Crystal, Symmetry, Case, Method, Remark, Result, lab value
tetragonal Sc3MgIn, I4mm, (001) surface plane, r2SCAN+rVV10, -, surface energy γ 1.2 J/m^2, -
tetragonal SrPd2Al9, I4_1/amd, -, r²SCAN, -, E_form -0.4 eV per atom, -
BeAl2SiN4, Pmn21, -, "the study of doping limits (r2SCAN, against HSE06's band edges)", -, EF − EV at the p-type doping limit 2.37 eV; n-type dopability limit below the conduction-band minimum (CBM) 1.97 eV; larger of the doping-limit offsets EC − E_lim(n) and E_lim(p) − EV 2.37 eV, -
rhombohedral CdAlSbTe, R3m, (11-20) surface plane, "band alignment (HSE06, as a correction to r2SCAN+rVV10)", -, "HSE06 carrier barrier min(ΔEc, ΔEv) from Si -0.11 eV; hole barrier height from Si (HSE06, most stable facet) -0.11 eV; HSE06 electron injection barrier from silicon at the most stable face 0.76 eV", -
trigonal MnCo3Ge2, P-3m1, (0001) surface plane, r²SCAN, -, surface energy γ 1.2 J/m^2, -
ThNi5Si3, Cmcm, "(100) surface, no spin", r²SCAN, -, surface energy γ 2.1 J/m^2, -
tetragonal CaZrBi, P4/nmm, -, r2SCAN+rVV10, -, bulk elastic modulus 61 GPa, -
As2Te2Se, C2/m, -, HSE, -, computed VBM–CBM gap 1.0 eV, "As2Te2Se (amorphous): optical gap 0.83 eV (298 K, glass; edge at 15% transmission, 0.178 cm thick (absorption about 8 cm-1), optical transmission)"
trigonal PrAlTeO6, P-31c, -, HSE, without spin-orbit coupling, "minimum vertical separation between the two lowest conduction bands near the CBM (HSE06, up to 5 eV) 0.56 eV", -
YAg16Ga8Al7Te32, I-4, -, r2SCAN+rVV10, -, volumetric mass density 5.63 g cm⁻³; ΔE vs. competing phases 19 meV/atom; E_coh per atom 3.26 eV per atom, -
cubic BAs, F-43m, (210) surface plane, r²SCAN, may be polar, surface energy γ 1.8 J/m^2, -
Ge3Si13, P1, Tl on Ge's site, "the study of a defect (r2SCAN, against HSE06's band edges)", -, ΔHf of the defect at EF = E_VBM + Eg/2 in its most favorable growth limit 1.80 eV, -
triclinic MnGa7Rh8F48, P-1, -, r2SCAN0, -, computed VBM–CBM gap 3.9 eV, -
ScInTe3, Cmc21, -, vdW-DF-cx, -, volumetric mass density 5.64 g cm⁻³; ΔE vs. competing phases 28 meV/atom, -
rhombohedral Sc3SbTe2, R-3m, (01-18) surface plane, r2SCAN+rVV10, -, work function 3.5 eV, -
monoclinic Ba5Pd2, C2/c, (311) surface plane, r²SCAN, -, surface energy γ 0.4 J/m^2, -
monoclinic Ag3SnTe3, P2_1/c, -, r2SCAN+rVV10, -, E_form 0.0 eV per atom, -
SO2, Aea2, (011) surface, r2SCAN+rVV10, may be polar, surface energy γ 0.3 J/m^2, -
tetragonal Sr8BeMn3Ge8O4S24, I-4, -, HSE, -, computed band gap in the presence of spin-orbit coupling 3.36 eV, -
ZrO2, P42/nmc, -, r2SCAN+rVV10, -, bulk elastic modulus 196 GPa, ZrO2 (phase not stated): bulk modulus 212 GPa
orthorhombic Be31CoO32, Fmm2, -, r²SCAN, -, volume 7 Å^3/atom, -
monoclinic Y2Co3Ru3B4, P2/m, -, r²SCAN, -, largest atomic magnetic moment 1.17 μ_B; magnetisation μ0M 0.08 T; Fermi-level spin polarization magnitude 7 %; energy of the lowest non-ferromagnetic order relative to the ferromagnetic state -6 meV per magnetic atom, -
CuIn2AsS2, I-4m2, interstitial Ag, a hydrogen-like model (on r2SCAN's band mass), a hydrogen-like estimate, position of the defect's donor level below E_CBM 0.01 eV; depth of the defect's deepest level from the nearer band edge 0.01 eV, -
hexagonal Zr4SiC3, P6_3/mmc, interstitial zinc atom (Zn(i)), r²SCAN, -, Zn binding energy (one added atom) 0.05 eV; voltage for inserting one zinc atom 0.02 V; ΔV_rel(Zn_i) 9.8 Å3; net cell magnetic moment change ΔM for one added Zn atom 0.00 μ_B, -
tetragonal CaMg4Pd2, P4_2/mnm, -, r²SCAN, -, computed VBM–CBM gap 0.0 eV, -
tetragonal Th5Si4, P4_12_12, (221) surface plane, r²SCAN, -, surface energy γ 1.3 J/m^2, -
triclinic In(CH2N2)(CH3PO3N2)(CH5PO3N2)2(OH)·2H2O, P1, -, HSE06+D3, -, volume 9 Å^3/atom, -
rhombohedral ZnInGaO4, R3m, -, HSE06+D3, -, E_form -1.8 eV per atom, -
triclinic W11MoO36, P1, -, r2SCAN+rVV10, -, shear modulus of elasticity 55 GPa; Young's modulus 121 GPa, -
CaHfN2, R-3m, -, G0W0 with spin-orbit coupling, -, computed VBM–CBM gap 1.6 eV, -
PbSnS2, Pmc21, -, HSE06+D3, -, volume 24 Å^3/atom, -
tetragonal ordered Mg0.5Hg0.5Se, P-4m2, (001) surface plane, r2SCAN+rVV10, may be polar, surface energy γ 1.4 J/m^2, -